Formula, Symmetry, System, Method, Result
AuAg, Pm, +2.25% shear strain between [010] and [001], CHGNet 0.3.0 (machine-learned potential), ΔE vs. the undeformed cell 0.401 meV/atom; shearing stress 0.303 GPa
ordered Sn1.5Ge1.5N4, "Pm, No. 6", +0.75% equibiaxial strain in (001), PET-OMAD-S (machine-learned potential), ΔE vs. the undeformed cell 0.916 meV/atom; average in-plane stress (tensile positive) 1.374 GPa
CoAgCu2, "Pmm2, No. 25", uniaxial [001] strain of -0.8%, EAM (force field), ΔE vs. the undeformed cell 0.205 meV/atom; tension-positive uniaxial stress -0.640 GPa
MnP-type nickel germanide, -, uniaxial [100] strain of +1.6%, MACE-MPA-0 (machine-learned potential), ΔE vs. the undeformed cell 0.964 meV/atom; tension-positive uniaxial stress 1.417 GPa
AuSn2, "I4/mmm, No. 139", -1.2% equibiaxial strain in (001), DFT (PBEsol), ΔE vs. the undeformed cell 2.349 meV/atom; average in-plane stress (tensile positive) -1.324 GPa
tungsten dinitride, "P63/mmc, No. 194", "ε = +2.4% along [0001], all other strain components zero", DFT (PBE), ΔE vs. the undeformed cell 15.74 meV/atom; tension-positive uniaxial stress 21.64 GPa
ordered Mg0.375Zn0.625O, "P3m1, No. 156", "ε = +3% along [1-100], all other strain components zero", SevenNet-0 (machine-learned potential), ΔE vs. the undeformed cell 6.341 meV/atom; tension-positive uniaxial stress 5.447 GPa
MnFe2Ni9, "P4/mmm, No. 123", +1.6% equibiaxial strain in (001), PET-OMat-S (machine-learned potential), ΔE vs. the undeformed cell 3.780 meV/atom; average in-plane stress (tensile positive) 3.294 GPa